Crystal	Space group	Functional	Result
Ac4GeTe3	Cmmm, #65	r2SCAN+rVV10	surface energy of the most stable facet and termination 0.51 J/m2; work function of the most stable termination of the lowest-energy surface 2.58 eV
C2OTi6	P4_2/mnm, #136	r2SCAN	surface energy of the most stable facet and termination 2.18 J/m2; work function of the most stable termination of the lowest-energy surface 3.83 eV
Sc3Zn2Al	Cmmm	r2SCAN	surface energy of the most stable facet and termination 1.35 J/m2
scandium gallium silicide (Sc4Ga3Si)	Pmm2, #25	r2SCAN	surface energy of the most stable facet and termination 1.29 J/m2; work function of the most stable termination of the lowest-energy surface 4.09 eV
titanium niobium carbide (Ti3NbC4)	Cmmm, #65	r2SCAN+rVV10	surface energy of the most stable facet and termination 1.84 J/m2; work function of the most stable termination of the lowest-energy surface 3.90 eV
scandium palladium aluminum germanide (Sc3PdAl3Ge2)	P-62m, #189	r2SCAN	surface energy of the most stable facet and termination 1.10 J/m2; work function of the most stable termination of the lowest-energy surface 3.91 eV
cubic CTa	-	r2SCAN	surface energy of the most stable facet and termination 1.61 J/m2; work function of the most stable termination of the lowest-energy surface 3.58 eV
calcium copper silicide (CaCuSi2)	P2_1/m, #11	r2SCAN	surface energy of the most stable facet and termination 0.89 J/m2; work function of the most stable termination of the lowest-energy surface 2.86 eV
Sc4SbTe4	I4/m	r2SCAN+rVV10	surface energy of the most stable facet and termination 0.46 J/m2; work function of the most stable termination of the lowest-energy surface 4.00 eV
Hf3TaRu4 intermetallic	P4/mmm, #123	r2SCAN	surface energy of the most stable facet and termination 2.31 J/m2; work function of the most stable termination of the lowest-energy surface 4.47 eV
Hf5ZrN5	C2/m	r2SCAN	surface energy of the most stable facet and termination 1.68 J/m2; work function of the most stable termination of the lowest-energy surface 2.73 eV
tantalum niobium carbide (Ta2NbC2)	R-3m, #166	r2SCAN	surface energy of the most stable facet and termination 2.16 J/m2; work function of the most stable termination of the lowest-energy surface 4.05 eV
CaMg2Ni9 intermetallic	R-3m, #166	r2SCAN	surface energy of the most stable facet and termination 1.07 J/m2; work function of the most stable termination of the lowest-energy surface 2.69 eV
Fe2Al3 intermetallic	I4/mmm, #139	PBEsol	surface energy of the most stable facet and termination 1.28 J/m2; work function of the most stable termination of the lowest-energy surface 3.24 eV
HfCoAl2 intermetallic	Cmcm, #63	r2SCAN	surface energy of the most stable facet and termination 1.88 J/m2
CrB-type SiSr	Cmcm, #63	r2SCAN+rVV10	surface energy of the most stable facet and termination 0.55 J/m2; work function of the most stable termination of the lowest-energy surface 1.83 eV
YPd3Al2 intermetallic	Imma, #74	r2SCAN+rVV10	surface energy of the most stable facet and termination 1.63 J/m2
CaMnFeGe2	I-4m2	r2SCAN	surface energy of the most stable facet and termination 0.69 J/m2; work function of the most stable termination of the lowest-energy surface 2.15 eV
SrMg9Pt2 intermetallic	I4_1/amd, #141	r2SCAN	surface energy of the most stable facet and termination 0.67 J/m2
H-phase AlNTi2	-	r2SCAN	surface energy of the most stable facet and termination 1.87 J/m2; work function of the most stable termination of the lowest-energy surface 3.95 eV
Ta6W5Rh intermetallic	Immm, #71	r2SCAN+rVV10	surface energy of the most stable facet and termination 2.80 J/m2; work function of the most stable termination of the lowest-energy surface 4.54 eV
Lu4Pb2C	I4/mmm	r2SCAN	surface energy of the most stable facet and termination 0.64 J/m2; work function of the most stable termination of the lowest-energy surface 3.48 eV
bismuth scandium telluride (BiSc3Te2)	R-3m, #166	r2SCAN	surface energy of the most stable facet and termination 0.52 J/m2; work function of the most stable termination of the lowest-energy surface 3.88 eV
La2Ni2In intermetallic	P4/mbm, #127	r2SCAN+rVV10	surface energy of the most stable facet and termination 0.84 J/m2; work function of the most stable termination of the lowest-energy surface 2.88 eV
La4Ga2Sn5	P2/m	r2SCAN	surface energy of the most stable facet and termination 0.67 J/m2
scandium niobium phosphide (ScNbP)	Pnma, #62	r2SCAN	surface energy of the most stable facet and termination 1.58 J/m2
Ta2Cr intermetallic	I4/mmm, #139	r2SCAN+rVV10	surface energy of the most stable facet and termination 3.00 J/m2; work function of the most stable termination of the lowest-energy surface 4.28 eV
palladium telluride (Pd20Te7)	R-3, #148	r2SCAN	surface energy of the most stable facet and termination 0.48 J/m2; work function of the most stable termination of the lowest-energy surface 4.76 eV
zinc scandium nitride (ZnSc3N2)	P6_3/mmc, #194	r2SCAN	surface energy of the most stable facet and termination 1.65 J/m2; work function of the most stable termination of the lowest-energy surface 4.01 eV
GeHfSe	P4/nmm, #129	r2SCAN	surface energy of the most stable facet and termination 0.27 J/m2; work function of the most stable termination of the lowest-energy surface 4.69 eV
lithium lanthanum phosphide (Li4LaP2)	R-3m, #166	r2SCAN	surface energy of the most stable facet and termination 0.57 J/m2; work function of the most stable termination of the lowest-energy surface 1.98 eV
BC2Sc2	I4/mmm, #139	r2SCAN	surface energy of the most stable facet and termination 1.30 J/m2; work function of the most stable termination of the lowest-energy surface 3.22 eV